Simulation summary

r2SCAN gives O interstitial near the SiO2/Si3N4 interface (0.5 Å from interface 2 in a-SiO2, bonded to 2 Si for q = +2 and to 2 Si for q = -2) (remark: one site in one model; one charge is only metastable; includes a wider rearrangement of the stack; the defect moves or rebonds away from this site; not converged with the cell's size; the same calculation in HSE06 missed its lab check) a (+2/+1) charge transition level above the VBM of amorphous Si3N4 of -0.41 eV.